First-principles data

Within HSE06 ΔSCF on r2SCAN+rVV10 geometries, a Si atom (in Cl4H2NSi2; bonded to 3 Cl and Si) of the adsorbed product of the step N-Si(SiCl3)Cl2* + NH3 → N-Si(SiCl3)Cl(NH2)* + HCl (earlier: Si2Cl6 binds at N-H and loses Cl as HCl; SiCl3 = trichlorosilyl) on β-Si$_3$N$_4$(0001) surface with 6.0 NH$_2$ and 6.0 NH groups per nm² (coverage = 0.67/nm2) (remark: not checked against measurements; the product may have lower forms) is found to have a Si 2p3/2 core-level shift (CLS) from the line of Si with bonds to 3 Cl and to Si in gas-phase Si$_2$Cl$_6$ of -2.21 eV.
Within r2SCAN-D4/SMD//B3LYP-D4 with no outer waters, the aqueous conversion of [In(C4H4O5)(H2O)3]⁺ (octahedral, singlet, ligand bound by 1 alcohol OH and 2 carboxyl O, protonated at coordinated alcohol O) to [In(C4H4O5)(H2O)4]⁺ (pentagonal bipyramidal, singlet, ligand bound by 1 alcohol OH and 2 carboxyl O, protonated at coordinated alcohol O) (balanced by liquid water; ligand, in any protonation state: L-malate) (remark: not checked against measurements) is found to have a standard ΔG at 25 °C of 7.1 kJ/mol.
the third transition state of H$_2$SO$_4$ attack on the silicon nitride model cluster SiF$_3$-N(SiH$_3$)$_2$ in aqueous solution (Si–N cleavage pathway) (3 further explicit waters, etchant at 1 mol/L, its parts already together, associative path; at this point: H transfer) was studied in ωB97M-V/SMD//B3LYP-D4, where its Wiberg bond index of the Si–N bond to the leaving group equals 0.54, its IAO net charge q(Si) of the central atom equals 2.00 e and its intrinsic atomic orbital (IAO) charge of the departing nitrogen equals -1.12 e.
Within r2SCAN+rVV10, polar orthorhombic (space group No. 29) ZrO$_2$ co-substituted with La (6.25% of cation sites) and Ti (3.12% of cation sites) plus compensating O-site vacancies (1.56% of O sites) (no applied stress, one SQS realization with cell contents Zr$_{29}$La$_2$TiO$_{63}$) is found to have an average Bader charge of La of 2.14 e, an average Bader charge of Zr of 2.68 e, an average Bader charge of Ti of 2.34 e and an average Bader charge of O of -1.34 e.
Within transition-state theory on ωB97M-V//r2SCAN+rVV10, the reaction O-VOCl2* + H2O → O-VOCl(OH)* + HCl (co-reactant's ligand exchange; following O-H* + VOCl3 → O-VOCl2* + HCl; the grafted V is bonded to one O of the surface) on α-cristobalite SiO$_2$(101) surface with a single-silanol density of 4.9 nm⁻² (surface cell area 1.63 nm²) (remark: r2SCAN+rVV10 missed its lab check on barriers; the products lie above the transition state) is found to have a log10(rate/s⁻¹) per free site from the gas at 1 Torr, 100 °C of -0.3, a log10(rate/s⁻¹) per free site from the gas at 1 Torr, 200 °C of -0.1, a log10(rate/s⁻¹) per free site from the gas at 1 Torr, 300 °C of 0.1, a log10(rate/s⁻¹) per free site from the gas at 1 Torr, 400 °C of 0.2, a base-10 logarithm of the rate constant (s⁻¹) at 100 °C, with the adsorbed state as the initial state of 3.2 and a base-10 logarithm of the rate constant (s⁻¹) at 200 °C, with the adsorbed state as the initial state of 4.9.
Within r2SCAN meta-GGA, C11b-MoSi$_2$ (114)[1-10] STGB with interstitial B (solute coverage of one atom per 0.81 nm²) (remark: not checked against measurements; the host has moments that may be an artifact; the fracture surfaces are metastable) is found to have a Rice-Wang ΔW$_{sep}$ per solute, no solute migration to a better surface site after cleavage (< 0 embrittling) of -0.44 eV, a solute-induced change in work of separation, without solute migration to a more stable surface site of -0.09 J/m2 and a free surface segregation energy of an interstitial solute relative to bulk MoSi$_2$, solute left in place on cleaving (< 0 when bound) of -2.19 eV.
Within r2SCAN meta-GGA, an Al-on-Dy substitution in Dy$_2$O$_3$ (dysprosium oxide) (space group #206) (at the 8a Wyckoff position with 6 O nearest neighbours, average distance 2.28 Å) is found to have a number of unpaired spins in the +3 charge state (4f electrons not counted) of 1, a number of unpaired spins in the +1 charge state (4f electrons not counted) of 1 and a number of unpaired spins in the 0 charge state (4f electrons not counted) of 0.0.
Within r2SCAN+rVV10, a surface Ru atom (bonded to O and 9 Ru, and to Cl of the adsorbate; 1.1 Å below the adsorbate-free surface's top heavy atom) beside reacted SiMe3Cl (split into C3H9Si (on O) and Cl (on Ru)) on (2×2)-O/Ru(0001) (0.25 ML, hcp hollow) (coverage = 0.99/nm2) (remark: other products may be lower) is found to have a Ru–O bond length of 2.01 Å, a Ru-Ru bond length (min) of 2.57 Å, a Ru-Ru bond length (max) of 2.87 Å and a Ru(surface)-Cl(adsorbate) bond distance of 2.70 Å.
Within a collision-limit estimate on CCSD(T)//PBE0-D3(BJ), the gas-phase reaction PdCl2(tmeda) → PdCl(tmeda) + Cl (tmeda: tetramethylethylenediamine) (remark: not checked against measurements) is found to have an upper bound on log10(k∞/s⁻¹) at 200 °C of -18.4, an upper bound on log10(k∞/s⁻¹) at 300 °C of -12.1 and an upper bound on log10(k∞/s⁻¹) at 400 °C of -7.6.
monoclinic (P21/c) Hf0.5Zr0.5O2 with Y on 12.5% of the cation sites and Ta on 12.5% of the cation sites (stress-free, one quasi-random Hf12Zr12Y4Ta4O64 cell) was studied in DFT-LDA (remark: not checked against measurements), where its minimum pseudocubic lattice parameter equals 5.078 Å, its intermediate pseudocubic lattice parameter equals 5.182 Å and its largest of the three pseudocubic cell lengths equals 5.227 Å.
An O atom (bonded to 1 In, 1 Ga and 2 Zn; 2.74 Å from the defect) at an O vacancy holding two H (charge 0; as two H on metals; the missing O was bonded to 1 Ga and 2 Zn; nearest metals Zn at 1.5 Å, Zn at 2.7 Å, Zn at 2.8 Å, Zn at 3.5 Å and Ga at 3.5 Å) in a-InGaZnO$_4$ was studied in r2SCAN meta-GGA (remark: such values missed their lab check; a learned potential made the glass; the structure isn't a minimum in HSE06; includes a lasting rearrangement of the glass), where its ¹⁷O quadrupolar coupling constant C_Q equals -1.45 MHz and its EFG asymmetry parameter η equals 0.49.
A complex of a C-on-N substitution and an O vacancy in sinoite (Si$_2$N$_2$O) (charge +2, spin 1/2, about C1 symmetry, nucleus: Si with 1 O at 1.61 Å, 2 N at 1.70 to 1.75 Å and 1 C at 1.80 Å, 1.8 Å from the atom with the most spin) was studied in r2SCAN on HSE06 geometries (remark: the isotropic part lacks core polarization), where its isotropic hyperfine interaction with the ²⁹Si nucleus equals 36.1 MHz and its ²⁹Si anisotropic HFCC A$_{aniso}$ (A∥ = A$_{iso}$ + 2A_aniso) equals -1.37 MHz.
antipolar o-Hf$_{0.5}$Zr$_{0.5}$O$_2$ (Pbca) with Ti substituted at 6.25% of the cation sites (no applied stress, one SQS realization with cell contents Hf$_{15}$Zr$_{15}$Ti$_2$O$_{64}$) was studied in DFT (PBEsol) (remark: not checked against measurements), where its minimum pseudocubic lattice parameter equals 4.987 Å, its intermediate pseudocubic lattice parameter equals 5.044 Å and its largest of the three pseudocubic cell lengths equals 5.216 Å.
a freestanding (110)-oriented tetragonal HfO$_2$ (P42/nmc) thin film with a thickness of 8 cation layers (indexed in a 3.6 × 3.6 × 5.2 Å basis, double-sided H$_2$O adsorption, 2 per side per 26 Å² cell) was studied in r2SCAN on r2SCAN+rVV10 geometries (remark: not checked against measurements; it may have no barrier to the lower form; sensitive to the arrangement of H; only metastable), where its magnitude of the vacuum potential step across the slab equals 0.01 eV.
the gas-phase reaction Sb(OtBu)3 → Sb(OtBu)2 + OtBu was studied in a collision-limit estimate on ωB97M(2)//PBE0-D3(BJ) (remark: not checked against measurements), where its upper bound on log10(k∞/s⁻¹) at 200 °C equals -15.9, its upper bound on log10(k∞/s⁻¹) at 300 °C equals -9.5 and its upper bound on log10(k∞/s⁻¹) at 400 °C equals -5.0.
Rh-site Li at the (111) ISF in Rh (space group #225) was studied in PBEsol on r2SCAN geometries (remark: not checked against measurements), where its E$_{seg}$ at the site nearest the fault plane, negative for binding equals -0.231 eV.
A Zn atom (bonded to 5 O; 3.91 Å from the defect) at interstitial H (charge +1; as a hydroxyl; nearest metals Zn at 2.1 Å, Zn at 2.4 Å, In at 2.6 Å, In at 2.7 Å and Zn at 2.7 Å) in a-InZnO (In:Zn = 1:3) was studied in r2SCAN meta-GGA (remark: not checked against measurements; a learned potential made the glass; includes a lasting rearrangement of the glass; without the cell's charged background, about 0.2 eV higher per unit of positive charge; with the core hole its sign may differ), where its Zn 1s binding energy shift in the initial-state approximation, relative to the Zn mean in the pristine film equals -0.22 eV and its ΔE$_B$(Zn 1s, initial state) with respect to the same site in the defect-free cell equals 0.20 eV.
the gas-phase reaction In(OEt)3 + H2S → In(OEt)2(SH) + EtOH was studied in PBE0-D3(BJ), where its magnitude of the imaginary vibrational frequency at the first-order saddle point equals 179 cm-1, its d(S-H) of the breaking bond in the transition state equals 1.440 Å, its d(In-O) of the breaking bond in the transition state equals 2.070 Å, its TS O-H bond distance (bond being made) equals 1.570 Å and its TS In-S bond distance (bond being made) equals 2.676 Å.
Within r2SCAN with HSE06 band edges, a Cr-on-In substitution in InAl$_7$N$_8$ (indium aluminum nitride) (space group #8) (ordered alloy) (remark: a further charge may be stable; a charge may not be stable; this method missed its lab check) is found to have a highest stable charge state of 3 e.
the isolated neutral Sr–Cs diatomic system (lowest-energy electronic solution found, head-on encounter, energy as E$_{CM}$) was studied in scalar-relativistic MP2 (remark: not checked against measurements), where its classical turning point at 1 eV equals 3.278 Å, its classical turning point at 3 eV equals 2.639 Å, its classical turning point at 10 eV equals 2.079 Å, its classical turning point at 30 eV equals 1.684 Å, its classical turning point at 100 eV equals 1.300 Å and its classical turning point at 300 eV equals 0.980 Å.
the gas-phase dissociative ionization e⁻ + OMCTS → C8H23O4Si4 (SMILES [CH2][Si]1(C)O[Si](C)(C)O[Si](C)(C)O[Si](C)(C)O1) + H⁺ + 2 e⁻ (parent molecule: octamethylcyclotetrasiloxane) was studied in ωB97M-V//ωB97X-D3(BJ) (remark: not checked against measurements), where its thermochemical threshold E$_{th}$(0 K) equals 17.79 eV.
Within DFT (PBEsol), the band of the Si-H stretch of SiH bonded to three C (5 modes per cell) at the reacting site before the step Si-H* + MoO2Cl2 → Si-MoO2Cl* + HCl on H-terminated 4H-SiC(0001) (one H per surface Si atom) (1.0 nm² supercell) (remark: not checked against measurements; rough, from few k-points) is found to have a sum of the two in-plane components of the infrared intensity per cell of 0.0 km/mol.
the gas-phase dissociative electron attachment e⁻ + COF2 → CF2⁻ + O was studied in CCSD(T)//ωB97X-D3(BJ) (remark: not checked against measurements), where its thermochemical threshold E$_{th}$(0 K) equals 6.56 eV.
A complex of a N vacancy and the H interstitial in AlN (aluminum nitride) (charge +2, atom: N with 5 Al at 1.92 to 2.32 Å, 4.8 Å from the defect) was studied in r2SCAN ΔSCF (remark: such values missed their lab check; the H fills the vacancy), where its binding-energy shift of the N 1s photoemission peak from its position in the defect-free material equals 1.30 eV, its initial-state N 1s binding-energy shift with respect to the pristine crystal equals 1.45 eV and its ΔE$_B$(N 1s) due to final-state effects (vs. the pristine host) equals -0.15 eV.
Within r2SCAN+rVV10, the reaction In-O + HF → In-F + H-O of one molecule with one In-O bond in amorphous In2O3 (at one 2.14 Å bond picked as typical, with the attacked In bonded to 6 O, and the leaving O to 3 In at angles of 100° and 118° to the bond) (remark: this method missed its lab check on reaction energies; a learned potential made the glass; other bonds change too; the search is unsure in glasses with a metal; the molecule falls apart with no barrier; the attacked bond doesn't fully break) is found to have a G(products) − G(reactants) at 25 °C with each gas at 1 bar of 0.44 eV, a G(products) − G(reactants) at 400 °C with each gas at 1 bar of 1.04 eV and a G(products) − G(reactants) at 900 °C with each gas at 1 bar of 1.82 eV.
An O atom (neighbours Ga at 1.90 Å (which has 5 O), In at 2.01 Å (5 O), In at 2.07 Å (6 O)) in amorphous mixed oxide of indium, gallium and zinc in the atomic proportions 4:1:1 (defect-free, melt-quenched sample 3, broadened by 1 eV, energy scale aligned to the experimental peak of ZnO) was studied in r2SCAN with half a core hole (remark: such values missed their lab check; a learned potential made the glass), where its X-ray absorption onset E$_{onset}$ at the O K edge (0.25 Mb criterion) equals 531.76 eV, its normalized first moment of the O K-edge XAS spectrum over 528–548 eV equals 538.66 eV, its energy of the 1st of 3 peaks in the oxygen K-edge X-ray absorption spectrum equals 534.4 eV, its O K-edge XAS peak position (peak 2 of 3) equals 537.7 eV and its energy of the 3rd of 3 absorption maxima at the oxygen K edge equals 546.9 eV.
AlAs (aluminum arsenide) (space group #216) was studied in DFT (PBEsol), where its lattice parameter along the a axis equals 5.675 Å. Measurements on it find a = 5.661 Å (zincblende, 298 K).
Within r2SCAN meta-GGA, Cl at the coincidence interface of Cu(111) with Ta-terminated trigonal Ta2N(0001) (one solute atom per 0.72 nm², matched at 13:9 surface cells, rotated by 13.9°, Ta2N strained by -1.2% and -1.2%) (remark: this method missed its lab check; an idealized interface, with no sites tried inside the Ta2N; the conductor would break within itself first) is found to have a Rice-Wang ΔW$_{sep}$ per solute, solute retained on the cleaved Ta$_2$N surface (< 0 embrittling) of -4.81 eV and a change in interfacial work of separation ΔW$_{sep}$ per area, solute on the Ta$_2$N side after fracture of -1.07 J/m2.
Within rev-vdW-DF2, the reaction Ti(N(CH3)2)4(g) + 3/2 [AlCl3]2(g) + 5/2 H2(g) → Al3Ti(s) + 4 CH3NCH2(g) + 9 HCl(g) (remark: this method missed its lab check, putting depositions too far uphill) is found to have an electronic contribution to the reaction energy of 15.91 eV, a free energy change of the reaction at 200 °C, 1 bar of each gas of 9.72 eV, a free energy change of the reaction at 300 °C, 1 bar of each gas of 8.58 eV and a free energy change of the reaction at 400 °C, 1 bar of each gas of 7.43 eV.
Within transition-state theory on HSE06-D3(BJ)//r2SCAN+rVV10 (no better than guessing on published processes), the initial uptake of bis(tert-butylimido)bis(dimethylamido)molybdenum with no inhibitor on native copper oxide, modeled as Cu$_2$O(100) with 5.6 bridging OH groups per nm², versus amorphous SiO$_2$ with 4.1 OH groups per nm² (precursor supplied at 10 Pa) (remark: r2SCAN+rVV10 missed its lab check on sticking probabilities; first steps on ideal surfaces, not a film's selectivity; one patch of a glass that a learned potential made; the slab has a lower form; this approach missed its lab check on selectivity; uptake on SiO2 may be too high) is found to have a log10(rate on oxidised Cu / rate on SiO$_2$) at 150 °C of 0.0, a log10(rate on oxidised Cu / rate on SiO$_2$) at 250 °C of -0.3 and a log10(rate on oxidised Cu / rate on SiO$_2$) at 350 °C of -1.6.
the Ru vacancy on Ru/Si-terminated Pnma Ru2Si(100) (ideal cut, lowest-energy termination) was studied in DFT (PBEsol) (remark: the same calculation in r2SCAN missed its lab check on pure metals' adatoms; a lower form of the defect may exist; may depend on the cell's size; this ideal face wouldn't be stable in equilibrium), where its E$_m$ (∥ [010]) equals 0.24 eV.
the gas-phase dissociation PdOCl⁺ → PdO⁺ + Cl was studied in ωB97M-V//ωB97X-D3(BJ) (remark: not checked against measurements; spin-contaminated), where its energy change on dissociation at 0 K equals 1.15 eV.